Simulation summary

r²SCAN gives ZrHf2SiO8 (Cmm2, No. 35) a density of 7.419 g/cm³, a mean distance to the nearest neighbour of 1.917 Å, a lattice constant a of 6.605 Å, a lattice constant b of 6.605 Å, a lattice constant c of 6.200 Å and a mean distance from the Zr site to its 6 nearest neighbours of 2.090 Å. In experiments on TaKO3 (cubic perovskite, Pm-3m), the density is 7.022 g/cm³ (calculated from crystal structure). HSE06 predicts that TaKO3 (Cmmm, No. 65) has a density of 6.645 g/cm³, a mean distance to the nearest neighbour of 2.131 Å, a lattice constant a of 5.854 Å, a lattice constant b of 11.62 Å, a lattice constant c of 3.939 Å and a shortest distance from Ta to another atom of 1.972 Å. r2SCAN+rVV10 predicts that TaPtF6 (C2/m, No. 12) has a density of 7.078 g/cm³, a mean distance to the nearest neighbour of 1.949 Å, a lattice constant b of 6.051 Å, a lattice constant c of 4.928 Å, a β of the conventional cell of 107.6 ° and a mean distance from the Pt site to its 4 nearest neighbours of 2.173 Å. PBEsol predicts that CuCoAgW (F-43m, No. 216) has a density of 12.75 g/cm³, a mean distance to the nearest neighbour of 2.597 Å, a lattice constant a of 5.998 Å and a mean distance from the Ag site to its 8 nearest neighbours of 2.597 Å. r²SCAN gives Al2Sc2YN5 (R3m, No. 160) a density of 4.660 g/cm³, a mean distance to the nearest neighbour of 2.188 Å, a lattice constant a of 3.126 Å, a lattice constant c of 38.26 Å and a mean distance from the Al site to its 6 nearest neighbours of 2.131 Å. r²SCAN predicts that GaAuSr2 (R3m, No. 160) has a density of 5.159 g/cm³, a mean distance to the nearest neighbour of 2.961 Å, a lattice constant a of 4.538 Å, a lattice constant c of 23.92 Å and a mean distance from the Au site to its 3 nearest neighbours of 2.620 Å. r²SCAN predicts that Hg2Cd2MgS5 (C2/m, No. 12) has a density of 6.650 g/cm³, a mean distance to the nearest neighbour of 2.678 Å, a lattice constant a of 12.73 Å, a lattice constant b of 3.825 Å, a lattice constant c of 9.458 Å and a β of the conventional cell of 118.5 °. PBEsol predicts that Sn2Cr (I4/mcm, No. 140) has a density of 8.643 g/cm³, a mean distance to the nearest neighbour of 2.714 Å, a lattice constant a of 6.576 Å, a lattice constant c of 5.143 Å and a mean distance from the Cr site to its 10 nearest neighbours of 2.742 Å. Experimentally, BiAsO4 (rooseveltite, monazite type, P21/c) has a density of 7.21 g/cm³ (from X-ray cell). HSE06 predicts that BiAsO4 (I4_1/amd, No. 141) has a density of 6.749 g/cm³, a mean distance to the nearest neighbour of 1.814 Å, a lattice constant a of 7.286 Å and a lattice constant c of 6.450 Å. r²SCAN gives BeNa2GeP2 (P3m1, No. 156) a density of 2.695 g/cm³, a mean distance to the nearest neighbour of 2.507 Å, a lattice constant a of 3.653 Å, a lattice constant c of 10.11 Å and a mean distance from the P site to its 3 nearest neighbours of 2.259 Å. PBEsol gives RhCoCdAl (F-43m) a density of 9.017 g/cm³, a mean distance to the nearest neighbour of 2.622 Å, a lattice constant a of 6.054 Å and a mean distance from the Cd site to its 8 nearest neighbours of 2.622 Å. r2SCAN+D3(BJ) predicts that RbBiH6 (Pmmm) (at 2.5 GPa) has a density of 4.357 g/cm³, a mean distance to the nearest neighbour of 1.331 Å and a mean distance from the Bi site to its 8 nearest neighbours of 2.951 Å. PBEsol predicts that FeCuNi3 (Imm2) has a density of 9.165 g/cm³, a mean distance to the nearest neighbour of 2.462 Å, a lattice constant a of 2.475 Å, a lattice constant b of 3.477 Å, a lattice constant c of 12.44 Å and a mean distance from the Cu site to its 12 nearest neighbours of 2.480 Å. PBEsol predicts that AlCr (Fd-3m, No. 227) (+3% biaxial strain in the (110) plane) has a density of 4.988 g/cm³, a mean distance to the nearest neighbour of 2.511 Å, a shortest distance from Al to its first shell of neighbours of 2.551 Å, a longest distance from Al to its first shell of neighbours of 2.602 Å and a strain normal to the (110) plane of -2.148 %. r²SCAN predicts that TaNb2SiGe5 (C2, No. 5) has a density of 8.827 g/cm³, a mean distance to the nearest neighbour of 2.633 Å, a lattice constant a of 4.946 Å, a lattice constant b of 8.565 Å, a lattice constant c of 6.733 Å and a β of the conventional cell of 90.08 °. HSE06 gives PbCaSrBaSe4 (P1, No. 1) a density of 5.319 g/cm³, a mean distance to the nearest neighbour of 3.079 Å, a lattice constant a of 8.852 Å, a lattice constant b of 8.868 Å and a lattice constant c of 11.70 Å. r²SCAN predicts that PbCu2BeSe4 (Aem2, No. 39) has a density of 6.096 g/cm³, a mean distance to the nearest neighbour of 2.360 Å, a lattice constant a of 7.938 Å, a lattice constant b of 7.915 Å and a lattice constant c of 11.43 Å. r²SCAN predicts that Hf5C4N (R-3m) has a density of 12.84 g/cm³, a mean distance to the nearest neighbour of 2.283 Å, a lattice constant a of 3.270 Å, a lattice constant c of 39.97 Å and a mean distance from the Hf site to its 6 nearest neighbours of 2.312 Å. r²SCAN predicts that Ge2C (C222_1, No. 20) has a density of 6.079 g/cm³, a mean distance to the nearest neighbour of 2.037 Å, a lattice constant a of 7.415 Å, a lattice constant b of 7.711 Å, a lattice constant c of 6.011 Å and a mean distance from the C site to its 4 nearest neighbours of 2.049 Å. PBEsol gives ScB2C (Pmma, No. 51) a density of 3.435 g/cm³, a mean distance to the nearest neighbour of 1.691 Å, a lattice constant a of 5.866 Å, a lattice constant b of 3.178 Å, a lattice constant c of 4.077 Å and a mean distance from the Sc site to its 16 nearest neighbours of 2.606 Å. r²SCAN gives In2Au2Mg2Sr (R-3m, No. 166) a density of 7.407 g/cm³, a mean distance to the nearest neighbour of 2.880 Å, a lattice constant a of 4.608 Å, a lattice constant c of 27.80 Å and a mean distance from the In site to its 10 nearest neighbours of 3.145 Å. PBEsol predicts that GaRuMnNb (F-43m, No. 216) (-4.5% biaxial strain in the (001) plane) has a density of 9.950 g/cm³, a mean distance to the nearest neighbour of 2.591 Å, a shortest distance from Nb to its first shell of neighbours of 2.591 Å, a longest distance from Nb to its first shell of neighbours of 2.591 Å and a strain normal to the (001) plane of 6.088 %. rVV10 predicts that C10H6Cl6N2O2 (P-1) has a density of 1.909 g/cm³, a mean distance to the nearest neighbour of 1.325 Å, a lattice constant a of 5.574 Å, a lattice constant b of 5.605 Å, a lattice constant c of 11.24 Å and a mean distance from the Cl site to its first shell of neighbours of 1.796 Å. PBEsol predicts that HfV2N3 (P21/m) has a density of 9.327 g/cm³, a mean distance to the nearest neighbour of 2.023 Å, a lattice constant a of 5.298 Å, a lattice constant b of 2.973 Å, a lattice constant c of 7.288 Å and a β of the conventional cell of 90.55 °. Experiment gives unstrained Mo3Si (A15, Pm-3n) a density of 8.97 g/cm³ (from lattice constants, X-ray). r²SCAN predicts that Cr3Si-type Mo3Si (-1.5% biaxial strain in the (001) plane) has a density of 9.163 g/cm³, a mean distance to the nearest neighbour of 2.493 Å, a shortest distance from Si to its first shell of neighbours of 2.692 Å, a longest distance from Si to its first shell of neighbours of 2.747 Å and a strain normal to the (001) plane of 0.930 %. PBEsol predicts that Sn2Pb2Rb3Cs (Pm, No. 6) has a density of 5.089 g/cm³, a mean distance to the nearest neighbour of 3.379 Å, a lattice constant a of 7.235 Å, a lattice constant b of 6.765 Å, a lattice constant c of 7.243 Å and a β of the conventional cell of 106.6 °. PBEsol gives HgZnAs2P2 (C2, No. 5) (C2 order with 83% unlike pairs) a density of 6.180 g/cm³, a mean distance to the nearest neighbour of 2.379 Å, a lattice constant a of 9.024 Å, a lattice constant b of 7.338 Å, a lattice constant c of 8.892 Å and a β of the conventional cell of 119.3 °. r2SCAN+D3(BJ) gives TiW3S6Te2 (Imm2, No. 44) a density of 7.211 g/cm³, a mean distance to the nearest neighbour of 2.454 Å, a lattice constant a of 3.258 Å, a lattice constant b of 25.99 Å, a lattice constant c of 5.695 Å and a mean distance from the Ti site to its 6 nearest neighbours of 2.434 Å. r²SCAN predicts that ordered TaSi0.5Ge1.5 (C2, No. 5) has a density of 10.63 g/cm³, a mean distance to the nearest neighbour of 2.584 Å, a lattice constant a of 4.910 Å, a lattice constant b of 8.853 Å, a lattice constant c of 5.010 Å and a β of the conventional cell of 119.3 °. HSE06+D3 gives CH4N2Te (P2_1/c, No. 14) a density of 2.382 g/cm³, a mean distance to the nearest neighbour of 1.188 Å, a lattice constant a of 4.659 Å, a lattice constant b of 7.686 Å, a lattice constant c of 13.60 Å and a β of the conventional cell of 100.7 °. r²SCAN predicts that NiCu2Al3 (P4/mmm) has a density of 5.924 g/cm³, a mean distance to the nearest neighbour of 2.513 Å, a lattice constant a of 2.921 Å, a lattice constant c of 8.765 Å and a mean distance from the Ni site to its 10 nearest neighbours of 2.565 Å. r2SCAN+D3(BJ) predicts that BiIn5S9 (Cm, No. 8) has a density of 5.112 g/cm³, a mean distance to the nearest neighbour of 2.556 Å, a lattice constant a of 6.739 Å, a lattice constant b of 11.43 Å, a lattice constant c of 9.302 Å and a β of the conventional cell of 103.6 °.